## tetragonal CrPt5 (#123)
r²SCAN results
density of electronic states g(E) within roughly 0.2 eV on either side of the Fermi level: 1.174 states/eV per atom
DOS spin polarization near EF: 36.69 %
max. atomic spin moment ms: 3.000 Bohr magnetons

## tetragonal CeSc2In3 (#123)
PBEsol+U results
density of electronic states g(E) within roughly 0.2 eV on either side of the Fermi level: 1.634 states/eV per atom

## 2H-TaS2 (P63/mmc), +1% biaxial strain in the (0001) plane, other dimensions held
optB88-vdW results
density of electronic states g(E) within roughly 0.2 eV on either side of the Fermi level: 0.846 states/eV per atom
strain energy: 3.469 meV atom⁻¹
mean biaxial stress (tension positive): 2.610 GPa

## orthorhombic TiTaRe3 (#42), 10 GPa
PBEsol results
density of electronic states g(E) within roughly 0.2 eV on either side of the Fermi level: 0.607 states/eV per atom

## tetragonal Fe5GaAl4 (#123)
LDA results
density of electronic states g(E) within roughly 0.2 eV on either side of the Fermi level: 1.113 states/eV per atom
DOS spin polarization near EF: -65.84 %
max. atomic spin moment ms: 0.737 Bohr magnetons

## trigonal Nb2Cr3Mo4 (#164)
r²SCAN results
density of electronic states g(E) within roughly 0.2 eV on either side of the Fermi level: 0.541 states/eV per atom

## monoclinic CoPd5 (#12)
OFR2 results
density of electronic states g(E) within roughly 0.2 eV on either side of the Fermi level: 1.121 states/eV per atom
DOS spin polarization near EF: -46.82 %
max. atomic spin moment ms: 2.181 Bohr magnetons

## orthorhombic Zr3AlN (#63), ε = +3% along [010], all other strain components zero
r2SCAN-L results
density of electronic states g(E) within roughly 0.2 eV on either side of the Fermi level: 0.587 states/eV per atom

## tetragonal Ni4SnSb (#99)
LDA results
density of electronic states g(E) within roughly 0.2 eV on either side of the Fermi level: 0.690 states/eV per atom

## Cr7Ge (Pm-3), +2% biaxial strain in the (111) plane, other dimensions held
r2SCAN+SOC results
density of electronic states g(E) within roughly 0.2 eV on either side of the Fermi level: 0.774 states/eV per atom

## trigonal MnTaNb (#156), in the unit cell of TiTaNb
PBEsol results
density of electronic states g(E) within roughly 0.2 eV on either side of the Fermi level: 0.860 states/eV per atom
avg. Fermi velocity vF: 4.043 10⁵ m/s
G_Hill: 45.70 GPa
E_VRH: 122.1 GPa
elastic tensor component C11: 165.5 GPa
elastic tensor component C12: 90.50 GPa

## orthorhombic ZrRh (#65)
SOGGA results
density of electronic states g(E) within roughly 0.2 eV on either side of the Fermi level: 0.903 states/eV per atom
avg. Fermi velocity vF: 4.660 10⁵ m/s

## monoclinic IrBi2 (#12)
rev-vdW-DF2 results
density of electronic states g(E) within roughly 0.2 eV on either side of the Fermi level: 0.545 states/eV per atom

## HgSnAs2 (Cm)
HSEsol results
density of electronic states g(E) within roughly 0.2 eV on either side of the Fermi level: 0.128 states/eV per atom

## orthorhombic WTiTe4 (#35)
rSCAN results
density of electronic states g(E) within roughly 0.2 eV on either side of the Fermi level: 0.532 states/eV per atom

## rhombohedral Ir2CuAl4 (#166), +1.5% (0001) biaxial strain, out-of-plane dimension fixed
r²SCAN results
density of electronic states g(E) within roughly 0.2 eV on either side of the Fermi level: 0.234 states/eV per atom
strain energy: 8.667 meV atom⁻¹
mean biaxial stress (tension positive): 6.176 GPa